First-principles data

1. 4H-carborundum [P6₃mc, hexagonal], Al atom occupying a C lattice site (Al_C), at the k site of C, total magnetic moment 0 μ_B for q = +5 and 1 μ_B for q = +4: HISS (remark: it has rearranged away from the named sites; an unsure charge correction; such values missed their lab check) vertical emission energy if radiative (electron capture at charge +5) 2.91 eV, vertical photoionization energy (hole release from charge +5) 0.77 eV
2. low quartz (silicon(IV) oxide), B atom occupying a Si lattice site complexed with a Cu interstitial defect (B_Si–Cuᵢ), N↑ − N↓ equivalent to 1 μB at q = +1 and 0 μB at q = 0: HSE (remark: such energies were too low in their lab check) vertical emission energy if radiative (electron capture at charge +1) 3.79 eV, vertical photoionization energy (electron release from charge 0) 6.31 eV, vertical emission energy if radiative (hole capture at charge 0) 1.51 eV, vertical photoionization energy (hole release from charge +1) 4.03 eV
3. monoclinic ZrO2 [P21/c], N on O's site, on the O site with 3 Zr neighbours at a mean 2.09 Å, net spin 1 μB at charge +4 and 0 μB at charge +3, in a metastable form at charge +4: DD-r2SCAN (remark: it has rearranged away from the named sites; one charge is never the lowest (negative U); the spin is unsure; such values missed their lab check) vertical emission energy if radiative (electron capture at charge +4) 2.84 eV, vertical photoionization energy (electron release from charge +3) 5.57 eV
4. monoclinic hafnium(IV) oxide [P2₁/c, monoclinic], Mg atom occupying a Hf lattice site complexed with a vacancy on the O sublattice (Mg_Hf–V_O), O sublattice position coordinated by 3 Hf atoms, mean separation 2.08 Å, total spin magnetization 1 μB (charge state +1), 0 μB (charge state 0): HISS (remark: one charge is never the lowest (negative U); such values missed their lab check) vertical emission energy if radiative (electron capture at charge +1) 3.63 eV
5. α-Al2O3 [R-3c], Ni on Al's site, net spin 0 μB at charge +1 and 1 μB at charge 0: HSE (remark: such energies were too low in their lab check) vertical emission energy if radiative (electron capture at charge +1) 5.41 eV, vertical photoionization energy (electron release from charge 0) 7.76 eV, vertical emission energy if radiative (hole capture at charge 0) 0.35 eV, vertical photoionization energy (hole release from charge +1) 2.70 eV
6. beta-gallium sesquioxide, Ca atom occupying a Ga lattice site complexed with a H interstitial defect (Ca_Ga–Hᵢ), Ga sublattice position coordinated by 6 O atoms, mean separation 2.00 Å, total spin magnetization 1 μB (charge state +1), 0 μB (charge state 0): HISS (remark: such values missed their lab check) vertical emission energy if radiative (electron capture at charge +1) 2.77 eV